Simulation summary

Compound & Space group & Case & Method & Remark & Result \\
\hline
pristine (110) face of RuAl & - & ordered monolayer of the sulfonic acid C4H10O3S (R-SO3H → RSO3* + ½ H2, R = butyl), grafting density 3.19 molecules/nm², 2 per simulation cell & BEEF-vdW on rev-vdW-DF2 geometries & not checked against measurements; r2SCAN+rVV10's magnetism here may be an artefact & ΔE$_{rxn}$ per molecule (vs uncoated surface + gas, negative if favourable) -1.44 eV; WF of the uncoated surface 4.91 eV \\
RhAl & Pm-3m & Na migration by the vacancy mechanism, on Al's site, paired with a vacancy of Al & r2SCAN & - & Bader charge of Na in the lowest-energy configuration 0.75 e; magnetic moment of the sodium atom in the minimum-energy configuration 0 μ_B; defect relaxation volume in the ground state -3.3 Å³; shortest Na–Rh interatomic distance in the most stable configuration 2.66 Å; shortest Na–Al interatomic distance in the most stable configuration 2.95 Å \\
reaction AlH3(N(CH3)3)* → AlH2(N(CH3)3)* + H* on Al/Ni-terminated NiAl(110) precovered with 3.0 Me-amd per nm² & - & 1.64 nm² cell, Me-amd: N,N'-dimethylacetamidinate & RPBE//rev-vdW-DF2 & getting through the layer probably has a higher barrier; it binds differently on the clean surface; the clean surface's cell may differ in width & E$_{TS}$(covered) − E$_{TS}$(clean), both relative to the gas phase 3.44 eV \\
amorphous SiO2 with 4.1 OH per nm² & - & Nb atom (in Cl3Nb; bonded to 3 Cl, and to 2 O of the surface) of the adsorbed product of the step O-H* + O-NbCl4* → (O)2NbCl3* + HCl (earlier: NbCl5 binds at O-H and loses Cl as HCl), coverage 0.69 per nm² & r²SCAN on r²SCAN+rVV10 geometries & one small patch, and a learned potential made the glass; the surface is metastable, as it has a lower form; the product may have lower forms & Bader atomic charge q(Nb) in the electronic ground state 2.60 e \\
FE Hf$_{0.5}$Zr$_{0.5}$O$_2$(111) (Pca2_1) between (111)-oriented platinum plates with no voltage across them & - & 6 cation planes thick, ordered alloy, fcc Pt strained to fit the film, abrupt single-domain model, polarization counted from cubic fluorite, with 1/2 O removed for each outermost cation at its top interface, polarized away from the top interface & RPBE on r²SCAN+rVV10 geometries & the same calculation in HSE06 missed its lab check & electron barrier height for polarization directed away from the interface 1.89 eV; n-type SBH (polarization into the interface) 2.10 eV; Schottky barrier for holes Φ$_{Bp}$ (P away from the contact) 2.25 eV; Φ$_p$ (P pointing toward the interface) 2.04 eV \\
vacuum-separated ZrO$_2$ (010) slab containing 6 cation planes and constructed from the antipolar orthorhombic structure (space group Pbca) & - & 2 adsorbed HF per face per 51 Å² surface unit cell, indices based on a 10.1 × 5.3 × 5.1 Å unit cell & r²SCAN+rVV10 & not checked against measurements & out-of-plane distance between metal-ion layers 1 and 2, numbered from each free surface and averaged over the two 2.599 Å; out-of-plane distance between metal-ion layers 2 and 3, numbered from each free surface and averaged over the two 2.641 Å; out-of-plane distance between metal-ion layers 3 and 4, numbered from each free surface and averaged over the two 2.627 Å \\
cubic GaSb & - & antimony–gallium divacancy, charge -2, atom: Ga with 4 Sb at 2.64 to 2.68 Å, 4.2 Å from the defect & HSE06 ΔSCF on r²SCAN geometries & such values missed their lab check, which had only other elements; one k-point can split like atoms by about 0.3 eV & ΔE$_B$(Ga 2p) relative to the perfect crystal -0.60 eV \\
amorphous Ga-Zn mixed oxide with a molar Ga-to-Zn ratio of 1:1 & - & O atom (bonded to 3 Ga; 2.94 Å from the defect) at interstitial H (charge -1; as H on metal; nearest metals Zn at 1.7 Å, Ga at 1.8 Å, Zn at 3.1 Å, Zn at 3.2 Å and Ga at 3.2 Å) & r2SCAN & such values missed their lab check; a learned potential made the glass; usually not the lowest form at this charge & electric quadrupole coupling constant C_Q of the O-17 nucleus 5.27 MHz; electric field gradient asymmetry parameter 0.35 \\
gas-phase insertion reaction of SiF$_2$ with Ti(CH$_3$)Cl$_3$ giving Ti(SiClF$_2$)(CH$_3$)Cl$_2$ & - & - & PW6B95-D3(BJ)//ωB97X-D3(BJ) & the same calculation in ωB97M-V missed its lab check on activation energies & enthalpic barrier at 298 K from infinitely separated reactants along the singlet reaction path -8.2 kJ/mol \\
cuprite Cu$_2$O & - & Cu monovacancy paired with Na incorporated on the Cu sublattice, charge -1, atom: O with 3 Cu at 1.82 to 1.83 Å and 1 Na at 2.26 Å, 1.7 Å from the defect & r2SCAN & - & ground-state q$_{Bader}$(O) -1.11 e; Δq$_{Bader}$(O) relative to the pristine bulk -0.01 e \\
tetragonal ordered Ga$_{0.5}$Al$_{0.5}$Sb & P$\bar{4}$m2 & N interstitial, atomically ordered alloy, each species in equilibrium with its pure elemental phase & HSE06 & a lower state may be missing; not checked against measurements & E$_{form}$ (E$_F$ at midgap) 1.68 eV; ground-state defect charge for E$_F$ − E$_V$ = E$_g$/2 0.00 e; ΔE$_f$(q = 0) with the Fermi energy at the VBM 1.68 eV; ΔE$_f$(q = -1) with the Fermi energy at the VBM 2.25 eV \\
amorphous In-Ga-Zn-O (In:Ga:Zn = 3:1:1) & - & O atom (bonded to 2 In and 1 Ga at 1.87 to 2.21 Å), quenched structure 6, no defects & HSE06 on r²SCAN geometries & such values missed their lab check; a learned potential made the glass & electric quadrupole coupling constant C_Q of the O-17 nucleus 3.72 MHz \\
W transport along the coincidence interface of Mo(110) with TaN(0001) of WC type, Ta-terminated & - & 15:14 heterointerface supercell, azimuthal angle 0.4°, misfit strain of 1.4% and -0.7% accommodated in TaN & PBEsol & the same calculation in r2SCAN missed its lab check; an idealized interface & segregation energy referenced to the solute's lowest-energy site in bulk Mo (negative values favor segregation) -0.01 eV \\
SiH$_2$Cl$_2$* → SiH$_2$Cl* + Cl* on Si-terminated TaSi$_2$(10$\bar{1}$2) with 11.8 Si/nm² preadsorbed & - & A = 1.53 nm² & optB88-vdW//rev-vdW-DF2 & not checked against measurements & ΔE$_r$ (each adsorbed species calculated separately) -1.01 eV \\
amorphous In-Ga-Zn-O (In:Ga:Zn = 1:1:2) & - & Zn atom (bonded to 4 O at 1.91 to 2.03 Å), quenched structure 7, no defects & r2SCAN & such values missed their lab check; a learned potential made the glass & zinc-67 quadrupolar coupling C_Q 34.9 MHz; electric field gradient asymmetry parameter 0.40 \\
orthorhombic molybdenum carbide Mo$_2$C & Pbcn & Sn incorporated on the Mo sublattice, rich limits from the elemental reference phases or the onset of spontaneous vacancy formation, neglecting secondary compound phases & r2SCAN & not checked against measurements & dissolution energy of Sn from bulk Sn (Mo-rich) 3.04 eV; dissolution energy of Sn from bulk Sn (C-rich) 2.78 eV \\
bare Ru(0001) & - & band of the rock of CH3 bonded to C (mixed with the wag of CH2 bonded to C and Zn; the 2nd highest in wavenumber of 4 such; one mode per cell) at the reacting site after the step ZnEt2 → ZnEt* + Et*, 1.0 nm² cell & rev-vdW-DF2 & such values missed their lab check in r2SCAN+rVV10; the product may have lower forms & ν̃_harm 1110 cm^-1 \\
amorphous In-Zn mixed oxide with a molar In-to-Zn ratio of 1:5 & - & Zn atom (bonded to 4 O at 1.97 to 2.00 Å), quenched structure 6, no defects & r2SCAN & such values missed their lab check; a learned potential made the glass & zinc-67 quadrupolar coupling C_Q 8.3 MHz; electric field gradient asymmetry parameter 0.52 \\
Si$_{0.5}$Ge$_{0.5}$(100)-2×1 capped with one F per dimer atom & - & etch step F2(g) → F (on a further Ge) + F (on the site's own Ge), with none of the surface's bonds parted, though Si-Ge is stretched to 2.9 Å (the first reaction of F2 near the Ge-Si dimer bond of (*Ge)2(*SiF)GeF), cell area 1.22 nm² & rev-vdW-DF2//r²SCAN+rVV10 & not checked against measurements; a structure isn't fully relaxed; its electronic state is in doubt; one random arrangement of the alloy & reaction energy referenced to the separated reactants -4.26 eV \\
attack of aqueous HF$_2$⁻ that breaks the Si–Si bond of the Si cluster model SiH$_3$-SiH$_3$ & - & 1 explicit waters beyond the reactants, c(etchant) = 1 mol/L, associative & B3LYP-D4/C-PCM & this method missed its lab check; with so few waters the barrier may be far off & rise in G at 25 °C evaluated between the same two points as the ωB97M-V barrier 109.4 kJ/mol \\
SnSiSSe monolayer of the SnS structure type whose top side carries Si and Se and whose bottom side carries Sn and S & - & paraelectric phase, on the ferroelectric lattice & r2SCAN & not checked against measurements; the gap closes away from the polar form, so it's sensitive to the k-mesh & energy measured from that of the polar phase 769.64 meV per 4-atom cell \\
Ru replacing Al at the coincidence interface of RuAl(110) with O-terminated α-quartz SiO$_2$(0001) & - & most stable configuration, interfacial area of 1.26 nm² per antisite, 10:6 surface-cell matching, rotated 0°, strains of 1.1% and -1% applied to SiO$_2$ & r2SCAN & an idealized interface, with no sites tried inside the SiO2; the partner has distorted; the host has moments that may be an artifact; the interface was relaxed in a higher electronic state & distance from the Ru antisite atom to the nearest other Ru atom 2.42 Å; shortest Ru-Al interatomic distance around the antisite 2.80 Å; Bader charge of the Ru antisite -0.13 e; Hirshfeld-derived magnetic moment on the antisite Ru atom 0.92 μ_B; volume of the Voronoi cell centred on the Ru antisite atom 14.8 Å³ \\
Ta(110) with a terrace F coverage of 3.3 nm⁻² & - & etch step *TaF3 + *F → TaF4(g) (the Ta is an adatom, and takes F from the terrace), cell area 1.23 nm² & RPBE//r²SCAN+rVV10 & not checked against measurements; a lower path may exist; its electronic state is in doubt & activation energy referenced to the starting configuration of the path 0.60 eV \\
regular Si atom (as a self-trapping site) near the interface of SiO2 on the polar faces of 4H-SiC (model 3) & - & interface 2, 4H-SiC (000$\bar{1}$) (C face)/amorphous SiO$_2$, d = 1.9 Å into the SiO$_2$, site bonded to 4 O atoms & HISS & one site in one model; shallow levels aren't counted & stable charge state across the 4H-SiC band gap 0.00 e \\